Crystal  Symmetry  Functional  Result
VCoB3  Cmcm  phonons alone in r2SCAN, at 300 K  r2SCAN electron mean free path at 300 K, including any spin-orbit correction 10.4 nm; phonon-limited electrical resistivity at 300 K 15.66 uOhm cm
tetragonal scandium gallium oxide Sc₄Ga₂O  I4/mmm  phonons alone in r2SCAN, at 300 K  r2SCAN electron mean free path at 300 K, including any spin-orbit correction 13.0 nm; r2SCAN electron-phonon resistivity at 300 K, SOC-corrected where applicable 63.90 uOhm cm
tetragonal calcium rhodium silicide CaRh₂Si₂  I4/mmm  phonons alone in r2SCAN, at 300 K  r2SCAN electron mean free path at 300 K, including any spin-orbit correction 15.7 nm; r2SCAN electron-phonon resistivity at 300 K, SOC-corrected where applicable 10.84 uOhm cm
Pd3Pb2Sb  Cmc21  the Boltzmann equation for a metal (on r2SCAN's electron-phonon coupling, with PBEsol's spin-orbit correction)  r2SCAN electron mean free path at 300 K, including any spin-orbit correction 5.8 nm; phonon-limited electrical resistivity at 300 K 44.61 uOhm cm; electrical resistivity of a square nanowire 8 nm wide at 300 K (r2SCAN, with any SOC correction) 72.1 uOhm cm; τ_Drude (300 K, r2SCAN, SOC-corrected where applicable) 7.9 fs; resistivity anisotropy ρ_max/ρ_min (r2SCAN, with any spin-orbit correction) 1.18; r2SCAN electron-phonon resistivity at 300 K in the lowest-resistivity direction, including any SOC correction 40.93 uOhm cm